Simulation summary

formula & space group & case & method & remark & result \\
\hline
α-Al2O3 & R-3c & Ga on Al's site next to Si on Al's site, charge 0, spin 1/2, about C3 symmetry, nucleus: O with 4 Al at 1.86 to 2.00 Å, 3.09 Å from the atom with the most spin, mean of 3 alike & HSE06 & this charge is never the stable one & ¹⁷O A$_{iso}$ -7.50 MHz; anisotropic ¹⁷O hyperfine coupling constant b (A∥ = a + 2b) -0.61 MHz; ¹⁷O quadrupolar coupling constant C$_Q$ 2.26 MHz; η 0.43; site spin magnetisation (Voronoi-cell integration) 0.007 electrons; s-projected spin magnetization within the atom's PAW sphere 0.001 electrons \\
monoclinic hafnium oxide & - & Sc–W defect pair (Sc$_{Hf}$–W$_{Hf}$), charge 0, spin 1/2, about C1 symmetry, nucleus: O with 1 W at 1.92 Å and 2 Hf at 2.15 to 2.18 Å, 1.92 Å from the atom with the most spin & PBEsol on HSE06 geometries & - & ¹⁷O A$_{iso}$ 3.35 MHz; anisotropic ¹⁷O hyperfine coupling constant b (A∥ = a + 2b) -5.34 MHz; site spin magnetisation (Voronoi-cell integration) 0.036 electrons \\
monoclinic ZrO2 & P21/c & Cl on O's site next to a vacancy of O, charge +2, spin 1/2, on the O site with 3 Zr at a mean 2.09 Å and the O site with 3 Zr at a mean 2.09 Å, about C1 symmetry, nucleus: O with 3 Zr at 2.10 to 2.14 Å, 4.71 Å from the atom with the most spin & PBEsol on HSE06 geometries & - & ¹⁷O A$_{iso}$ -4.66 MHz; anisotropic ¹⁷O hyperfine coupling constant b (A∥ = a + 2b) -3.03 MHz; ¹⁷O quadrupolar coupling constant C$_Q$ 0.58 MHz; site spin magnetisation (Voronoi-cell integration) 0.041 electrons \\
HZO & Pc, no. 7 & W–vacancy defect pair (W$_{Hf}$–V$_{O}$), polar orthorhombic phase, Hf and Zr in alternate (001) planes, charge +1, spin 1/2, on the O site with 2 Hf and 2 Zr at a mean 2.19 Å, about C1 symmetry, nucleus: O with 1 W at 2.03 Å, 1 Zr at 2.11 Å and 1 Hf at 2.12 Å, 2.03 Å from the atom with the most spin & r2SCAN on HSE06 geometries & in a test radical the isotropic part was over 25% off the all-electron value & ¹⁷O A$_{iso}$ 2.12 MHz; anisotropic ¹⁷O hyperfine coupling constant b (A∥ = a + 2b) -3.10 MHz \\